Computed values

crystal; symmetry; system; functional; remark; result
V3MoSi2; Cmmm; lattice fixed to that of Ti3MoSi2; r2SCAN; -; "mean distance to the closest neighbouring atom 2.624 angstrom; V-site bond length averaged over the 12 nearest neighbours 2.786 angstrom"
TaAs2 (tantalum diarsenide); C2/m; -; PET-OMAD-S (machine-learned potential); -; bulk modulus K 135 GPa
Hf2NiSn3; R-3m; -; PET-OMat-S (machine-learned potential); -; mean atomic volume 20.4 Å^3/atom
In4AlP4Sb; R3m; -; MGGAC; -; effective mass of electrons 0.13 m₀
Ba3Sc4O9; R-3; -; RS-DDH; doubtful: the cell's symmetry or starting geometry may have kept it from a lower structure; calculated band gap 5.56 eV
Ag2HgGeS2Se2; Fmm2; -; PET-OMat-S (machine-learned potential); -; mean atomic volume 25.6 Å^3/atom
Pd5InAs; P4/mmm; -; vdW-DF-C09; doubtful: it includes the strain energy of another functional's geometry; formation enthalpy -0.43 eV per atom
BaAgGe3; I4mm; -; PET-OMAD-S (machine-learned potential); -; "VRH shear modulus G 26.48 GPa; modulus of elasticity (Hill average) 69.29 GPa; elastic stiffness coefficient c11 88.11 GPa; elastic stiffness coefficient c12 52.01 GPa; elastic stiffness coefficient c13 43.61 GPa; elastic stiffness coefficient c33 87.81 GPa"
Cs2LiSb; F-43m; -; HSE06; -; wavenumber of the lowest-lying optical phonon at the Brillouin zone centre (negative if imaginary) 59.28 cm^-1
Cs6AgAu3I2; I4mm; -; PBEsol; -; formation enthalpy -0.61 eV per atom
CdMg4S4Se; I-4m2; -1.5% equibiaxial strain in (110); r2SCAN; -; strain perpendicular to the (110) plane 2.021 %
Pd3PtPb4; Pm; -; HSE06; -; mean atomic volume 21.2 Å^3/atom
ThCr2Si2-type BaRu2As2; -; -; HISS; -; near-Fermi-level density of states (DOS, window half-width ≈ 0.2 eV) 0.240 states/eV per atom
YIn2AlN4; Pm; -; PBEsol on HSE06 bands with spin–orbit coupling; -; "μn (directional avg., T = 300 K) 740.4 cm² V⁻¹ s⁻¹; direction-averaged hole drift mobility at room temperature 18.92 cm² V⁻¹ s⁻¹"
CsK4CuO2S; P4/mmm; -; HSE06; -; mean atomic volume 28.5 Å^3/atom
Sc2O2S; P-3m1; -3% uniaxial strain along [0001]; QSGW; -; calculated band gap 4.67 eV